Calculated properties

crystal, space group, system, functional, remark, result
V2Rh2ZnIn, "P4mm, tetragonal", -, r2SCAN, doubtful, density of states within about 0.4 eV of the Fermi level 0.805 states/eV per atom
Ta10AgAu, "C2/m, monoclinic", -, HSE06, -, density of states within about 0.4 eV of the Fermi level 0.737 states/eV per atom; highest zone-centre vibration of the computed cell 181.8 cm⁻¹
Sr4NiPtCu2P4, "Imm2, orthorhombic", ε_biax = -1% in the (001) plane, r2SCAN+SOC, -, "density of states within about 0.4 eV of the Fermi level 0.315 states/eV per atom; energy relative to the unstrained cell 1.926 meV/atom; mean in-plane stress, positive in tension -1.501 GPa"
CoPdNi4, "P2/m, monoclinic", -, PBEsol, -, density of states within about 0.4 eV of the Fermi level 1.386 states/eV per atom; spin polarisation near the Fermi level -69.53 %; highest zone-centre vibration of the computed cell 297.2 cm⁻¹; largest spin moment on one atom 1.838 μB; energy of mixing from CoNi2 and PdNi2 in the I4/mmm structure 27.74 meV/atom
InVSe2, "P-6m2, hexagonal", -, PBEsol, -, density of states within about 0.4 eV of the Fermi level 0.525 states/eV per atom
ordered ScAl0.5Ga0.5, "Amm2, orthorhombic", -, PBEsol, -, density of states within about 0.4 eV of the Fermi level 0.933 states/eV per atom; highest zone-centre vibration of the computed cell 329.8 cm⁻¹
MgIn5O8, "F-43m, cubic", -, HSE06, -, density of states within about 0.4 eV of the Fermi level 0.069 states/eV per atom
Hf5S3Se5Te2, P3m1, -, SOGGA, -, density of states within about 0.4 eV of the Fermi level 0.215 states/eV per atom
Zr2AlN, "C2/m, monoclinic", -, LDA, -, density of states within about 0.4 eV of the Fermi level 0.372 states/eV per atom
FeC2, "Pmmn, orthorhombic", -, LDA, -, density of states within about 0.4 eV of the Fermi level 0.594 states/eV per atom; spin polarisation near the Fermi level -17.59 %; largest spin moment on one atom 0.378 μB
TaPd2Al, "Cmmm, orthorhombic", -, PBEsol, -, density of states within about 0.4 eV of the Fermi level 0.599 states/eV per atom; highest zone-centre vibration of the computed cell 328.3 cm⁻¹
WAl, "P-1, triclinic", same cell size and shape as WPt, HSE12s, -, density of states within about 0.4 eV of the Fermi level 0.394 states/eV per atom